Simulation summary

| Formula | Space group | Theory | Result |
|---|---|---|---|
| cubic FePd3Sb4Sc4 | P-43m | r2SCAN+rVV10 | volume 20.7 Å³ per atom |
| orthorhombic As2Ba2Ni | Immm | r²SCAN | volume 26.4 Å³ per atom |
| orthorhombic Ga2O2Zn | Pbca | r²SCAN | theoretical least direct gap 1.06 eV |
| MgTi4V7O16 | R-3m | r2SCAN+U | magnetisation with spins free to turn 0.00 T; net moment per magnetic atom with spins free to turn 0.00 μB |